Calculated properties

Within HSE06 (partly with r2SCAN force constants) + T-matrix and Boltzmann transport, arsenic substituting for nitrogen in GaN (1 × 10²⁰ neutral defects per cubic centimeter) (remark: the same calculation in r2SCAN missed its lab check) is found to have a mean defect-induced phonon scattering rate at 1 THz of 0.073 ns⁻¹, a mean defect-induced phonon scattering rate at 1.5 THz of 0.47 ns⁻¹, a mean defect-induced phonon scattering rate at 2 THz of 2.1 ns⁻¹, a mean defect-induced phonon scattering rate at 3 THz of 54 ns⁻¹, a mean defect-induced phonon scattering rate at 4 THz of 87 ns⁻¹ and a mean defect-induced phonon scattering rate at 6 THz of 57 ns⁻¹.

the first intermediate in the aqueous cleavage of the Ge-Sn bond of GeH2(OH)-SnH3 (a cluster model of GeSn) by HF (3 further explicit waters, etchant at 1 mol/L, associative path; at this point: adduct) was studied in B3LYP-D4/C-PCM, where its distance between the central Ge and the leaving Sn equals 2.614 Å, its Ge–F bond distance (new bond) equals 1.905 Å and its angle between the newly formed bond and the leaving-group bond equals 98 deg.

An oxygen divacancy in o-HfO2 (Pca21) (charge -1, spin 1/2, on the O site with 4 Hf at a mean 2.18 Å and the O site with 4 Hf at a mean 2.18 Å, about C1 symmetry, nucleus: Hf with 6 O at 2.06 to 2.22 Å, 3.4 Å from the atom with the most spin) was studied in r2SCAN on HSE06 geometries (remark: hardly checked against measurements for such a metal; this charge is never the stable one; the electron may be partly the host's own; the orbital term is left out, and may be large; the isotropic part lacks core polarization), where its Hf-177 isotropic HFCC equals -18.2 MHz and its ¹⁷⁷Hf dipolar HFC A_dip (A∥ = A_iso + 2A_dip) equals 1.43 MHz.

Within ωB97M-V//ωB97X-D3(BJ), the gas-phase dissociative electron attachment e⁻ + Mo(NtBu)2F2 → Mo(NtBu)F2⁻ + NtBu (remark: not checked against measurements) is found to have a minimum energy thermochemically required for the reaction at 0 K of 3.04 eV.

Within r2SCAN+rVV10, W(CO)6 on hydroxylated α-Al2O3(0001) with 15.3 bridging OH per nm² (not dissociated, surface concentration 0.73E14 cm-2) is found to have a net charge of the adsorbed species by Bader partitioning of -0.01 e and a vacuum energy level shift on adsorption of -0.13 eV.

Within PBEsol on r2SCAN geometries, vacancy-assisted iron migration in cubic TiN (Fm-3m) (substitutional on the Ti site, paired with V_Ti) (remark: not checked against measurements; activation energies built on it missed their lab check) is found to have an activation energy for migration in three dimensions of 3.11 eV and a highest saddle-point energy for solute jumps, relative to the most stable solute–vacancy pair of 1.53 eV.

An In atom (bonded to 5 O; 3.44 Å from the defect) at interstitial H (charge -1; as H on metal; nearest metals In at 1.8 Å, In at 2.1 Å, In at 2.7 Å, Zn at 3.1 Å and Zn at 3.4 Å) in amorphous InZnO_x (In/Zn = 2/1) was studied in r2SCAN meta-GGA (remark: not checked against measurements; a learned potential made the glass; usually not the lowest form at this charge; without the cell's charged background, about 0.2 eV higher per unit of positive charge; with the core hole its sign may differ), where its initial-state ΔBE(In 1s) vs. the In mean in the defect-free film equals 0.24 eV and its defect-induced initial-state shift in the In 1s binding energy of the same atom equals 0.22 eV.

A surface Ru atom (bonded to H and 9 Ru, and to C of the adsorbate; level with the adsorbate-free surface's top heavy atom) beside intact adsorbed MeCHO on clean (0001) surface of ruthenium (θ = 0.99 nm⁻²) was studied in r2SCAN ΔSCF on r2SCAN+rVV10 geometries (remark: at best metastable, as a reacted form is lower), where its Fermi-referenced Ru 3d5/2 XPS binding energy calibrated to a single measured peak equals 279.80 eV, its Ru 3d5/2 CLS relative to the substrate component equals -0.20 eV, its Ru 3d5/2 initial-state shift vs. the substrate line equals -0.22 eV and its core-hole screening contribution to the Ru 3d5/2 BE shift relative to the substrate signal equals 0.02 eV.